First-principles data

Crystal & Space group & Method & Result \\
\hline
BeMg2Te4Zn & Pm & DFT-HSE06 & valence band complexity factor N_v*K* from HSE06 1.9; HSE06 hole effective mass along the lightest direction 0.31 mₑ; HSE06 hole effective mass along the heaviest direction 2.43 mₑ; minimum vertical separation between the two highest valence bands near the VBM (HSE06) 0.10 eV; assured p-type complexity factor at the HSE06 level 1.9; assured valence-band density of states effective mass at the HSE06 level 0.95 mₑ \\
Be4MgS3Se2 & Imm2 & DFT-HSE06 & valence band complexity factor N_v*K* from HSE06 3.4; HSE06 hole effective mass along the lightest direction 0.22 mₑ; minimum vertical separation between the two highest valence bands near the VBM (HSE06) 0.27 eV; assured p-type complexity factor at the HSE06 level 3.4; assured valence-band density of states effective mass at the HSE06 level 1.16 mₑ \\
MgZn2BeTe4 & I-4 & DFT-HSE06 & valence band complexity factor N_v*K* from HSE06 1.0; HSE06 hole effective mass along the lightest direction 0.55 mₑ; HSE06 hole effective mass along the heaviest direction 0.59 mₑ; minimum vertical separation between the two highest valence bands near the VBM (HSE06) 0.04 eV; assured p-type complexity factor at the HSE06 level 1.0; assured valence-band density of states effective mass at the HSE06 level 0.56 mₑ \\
CaN2Th & R-3m & DFT-HSE06 & valence band complexity factor N_v*K* from HSE06 4.2; HSE06 hole effective mass along the lightest direction 0.70 mₑ; HSE06 hole effective mass along the heaviest direction 6.76 mₑ; minimum vertical separation between the two highest valence bands near the VBM (HSE06) 0.36 eV; assured p-type complexity factor at the HSE06 level 4.2; assured valence-band density of states effective mass at the HSE06 level 2.58 mₑ \\
Cu2Al2Te3Se & P2221 & DFT-HSE06 & valence band complexity factor N_v*K* from HSE06 0.9; HSE06 hole effective mass along the lightest direction 0.48 mₑ; HSE06 hole effective mass along the heaviest direction 0.68 mₑ; minimum vertical separation between the two highest valence bands near the VBM (HSE06) 0.04 eV; assured p-type complexity factor at the HSE06 level 0.9; assured valence-band density of states effective mass at the HSE06 level 0.54 mₑ \\
Cu4Te4Zr & I-42m & DFT-HSE06 & valence band complexity factor N_v*K* from HSE06 0.9; HSE06 hole effective mass along the lightest direction 0.91 mₑ; HSE06 hole effective mass along the heaviest direction 1.64 mₑ; minimum vertical separation between the two highest valence bands near the VBM (HSE06) 0.09 eV; assured p-type complexity factor at the HSE06 level 0.8; assured valence-band density of states effective mass at the HSE06 level 0.96 mₑ \\
N2Si2Te & Cmc21 & DFT-HSE06 & valence band complexity factor N_v*K* from HSE06 1.2; HSE06 hole effective mass along the lightest direction 0.36 mₑ; HSE06 hole effective mass along the heaviest direction 1.38 mₑ; minimum vertical separation between the two highest valence bands near the VBM (HSE06) 0.68 eV; assured p-type complexity factor at the HSE06 level 1.2; assured valence-band density of states effective mass at the HSE06 level 0.56 mₑ \\
wurtzite BeSe & - & DFT-HSE06 & valence band complexity factor N_v*K* from HSE06 0.9; HSE06 hole effective mass along the lightest direction 0.51 mₑ; HSE06 hole effective mass along the heaviest direction 1.06 mₑ; minimum vertical separation between the two highest valence bands near the VBM (HSE06) 0.08 eV; assured p-type complexity factor at the HSE06 level 0.9; assured valence-band density of states effective mass at the HSE06 level 0.57 mₑ \\